Computed values

At the hybrid DFT (HSE06) level, B2 plutonium monotelluride shows a calculated energy band gap of 0.0 eV.
According to DFT (r2SCAN), Nb3MnB7 (Cmcm) has an electric field gradient V_zz at Mn of 3.32 ×10²¹ V/m², an EFG asymmetry parameter η at the Mn site of 0.68, an absolute value of the nuclear quadrupole coupling constant of manganese of 26.5 MHz and a maximum manganese nuclear quadrupole resonance (NQR) frequency of 7.39 MHz.
According to DFT (r2SCAN), Na2Cr2PaS6 (C2/m) has a net magnetization of 0.6 μB/atom.
According to r2SCAN+U shifted to the HSE06 gap, NaCuNiF6 (P-31c) has a n_o(589 nm) of 1.79 and an index of refraction along c at a wavelength of 589 nm of 1.62.
At the DFT (r2SCAN) level, Hf3Cu4Ge4 (Immm) shows a ρλ product along the least favorable axis of 21.3 ×10⁻¹⁶ Ω m².
At the r2SCAN+rVV10 shifted to the HSE06 gap level, C32H22As2N4O2 (P-1) shows a refractive index n at 36° from [100] (λ = 589 nm) of 1.71, an index of refraction at 589 nm along a principal axis tilted 4° from b of 1.92 and an index of refraction at 589 nm for light polarized 31° from the c-axis of 2.08.
According to r2SCAN+U+rVV10, Cs5FeO4 (P21/c) has a net magnetization of 0.0 μB/atom.
According to hybrid DFT (HSE06), KBiMgI6 (P312) has a calculated smallest valence-to-conduction band separation at the same k-point of 3.53 eV, a calculated band-gap energy (incl. SOC) of 2.32 eV and a calculated lowest direct bandgap including spin-orbit interaction of 2.34 eV.